DFT results

compound  symmetry  case  functional  remark  result
RP-type layered perovskite Ba2SnO4  -  stress-free, space group I4/mmm, the ideal Ruddlesden-Popper cell's axes a ≤ b, single domain at 0 K and fixed strain  r2SCAN+rVV10 with PBEsol's Born charges and ε∞  not checked against measurements  dielectric constant along b between fields of ±1 MV/cm 19.2; ΔPb from 0 to 1 MV/cm (E ∥ b) 1.61 μC cm⁻²; stored energy density ∫E dP from 0 to 1 MV/cm along b 0.80 J/cm³
Sc + Rh system (two neutral atoms in free space)  -  zero of energy at infinitely separated atoms, lowest electronic state obtained  scalar-relativistic Hartree-Fock  not checked against measurements  interaction energy at a separation of 1.2 Å 40.94 eV; interaction energy at a separation of 1.3 Å 24.58 eV; interaction energy at a separation of 1.4 Å 14.44 eV; interaction energy at a separation of 1.5 Å 8.368 eV; interaction energy at a separation of 1.6 Å 4.895 eV; interaction energy at a separation of 1.8 Å 2.012 eV
reaction of ZnCl2 with SiHCl3 to form Zn(SiCl3)Cl and HCl in the gas phase  -  -  PW6B95-D3(BJ)//ωB97X-D3(BJ)  not checked against measurements  enthalpy barrier at 298 K with respect to the free reactants on the singlet potential energy surface 175.4 kJ/mol
CCCHCO* dissociation into CHCO* and C2* on W(110)  -  -  harmonic transition-state theory on RPBE//rev-vdW-DF2  -  decadic logarithm of the forward rate coefficient in s⁻¹ at 200 °C 5.3; decadic logarithm of the forward rate coefficient in s⁻¹ at 300 °C 6.7; decadic logarithm of the forward rate coefficient in s⁻¹ at 400 °C 7.7; log10 of the reverse rate coefficient in s⁻¹ per surface site at 300 °C, for unit coverages of the reacting species -2.3
antipolar orthorhombic ZrO2 (space group Pbca) in which niobium substitutes for 12.5% of the cations and nitrogen for 6.25% of the anions  -  fully relaxed, single Zr28Nb4O60N4 SQS  r2SCAN  not checked against measurements  calculated energy band gap (counting any defect levels) 2.82 eV
P42/nmc-phase ZrO2 whose cation sites are 6.25% Ca and whose O sites are 3.12% vacant, the vacancies compensating the dopant  -  fully relaxed, single Zr30Ca2O62 SQS  r2SCAN  not checked against measurements; the tetragonal cell is distorted, and is tetragonal only on average; the cell is held, and may deform if free  ε∞ (mean) 4.93
wurtzite BeO  P63mc  substitutional copper on the beryllium site (CuBe)  DD-RSH-CAM  -  nearest-neighbour distance dNN of Cu (neighbour: O), charge -1 1.94 angstrom; displacement of Cu from the lattice site in charge state -1 0.03 angstrom; nearest-neighbour distance dNN of Cu (neighbour: O), charge -3 1.94 angstrom; displacement of Cu from the lattice site in charge state -3 0.12 angstrom
the first transition state in the aqueous cleavage of the Si-O bond of Si(OH)3-OAl(OH)3⁻ (a cluster model of a silicate of Al) by acid hydrolysis with H3O⁺  -  3 further explicit waters, etchant at 1 mol/L, associative path; at this point: Si-O forms and H transfer  B3LYP-D4/C-PCM  -  Si–O_LG distance (LG: leaving group) 1.747 angstrom; imaginary frequency magnitude 138 1/cm; forming Si–O bond distance 2.278 angstrom; entering group–reaction centre–leaving group angle 178 deg
amorphous Si3N4 with 4.3 NH2 and 4.3 NH per nm²  -  bis(cyclopentadienyl)dihydridomolybdenum adsorbed, 1.16 nm² cell, gas at 10 Pa  transition-state theory on r2SCAN+rVV10  not checked against measurements; one patch of a glass that a learned potential made; the slab has a lower form  log₁₀ of the equilibrium fractional surface coverage of the undissociated molecule at 250 °C, reactions excluded -5.7
zinc blende AlN with Sc on 50% of the cation sites  -  stress-free, one quasi-random Al24Sc24N48 cell  r2SCAN  not checked against measurements  total energy difference with respect to the wurtzite phase 164.0 meV per formula unit
Hf0.5Zr0.5O2:Ca (3.12 cat%) in the monoclinic P21/c phase with compensating V_O on 1.56% of sites  -  in-plane lattice fixed to the polar phase's (111) plane at +1% biaxial strain, most stable orientation of this phase, one Zr16Hf15CaO63 special quasirandom structure  r2SCAN+rVV10  not checked against measurements  energy above the polar Pca2_1 film 28.7 meV per formula unit
amorphous indium gallium oxide with an atomic In:Ga ratio of 1:5  -  In atom (neighbours O at 2.07, 2.10, 2.11, 2.12 and 2.39 Å; nearest metal Ga at 3.08 Å; 6.15 Å from the defect) at an O vacancy holding one H (charge 0; as H on metal; the missing O was bonded to 3 Ga; nearest metals Ga at 1.8 Å, Ga at 2.0 Å, Ga at 2.7 Å, Ga at 3.1 Å and Ga at 3.4 Å)  r2SCAN  not checked against measurements; a learned potential made the glass; this method's Ga and In couplings were 30 to 70% too small in two measured radicals; the isotropic part lacks core polarization; this form is never the stable one in HSE06  A_iso(¹¹⁵In) 201 MHz; smallest-magnitude principal value of the ¹¹⁵In hyperfine tensor 199 MHz; ¹¹⁵In hyperfine coupling tensor principal component (intermediate in magnitude) 200 MHz; ¹¹⁵In hyperfine coupling tensor principal component (largest in magnitude) 206 MHz